H-covered Ge(001)-2×1, with its top layer of Si, reaction H* + H* → H2(g) (recombinative desorption; both atoms leave one Si atom) with both atoms from the first of two neighbouring top atoms that aren't dimerised (SiH-H and SiH-H), periodic surface cell, 2.56 nm²
functional: RPBE//r2SCAN+rVV10
remark: r2SCAN+rVV10 missed its lab check on barriers; the saddle covers only part of the step
energy barrier: 1.90 eV
reverse barrier from the adsorbed products: 0.49 eV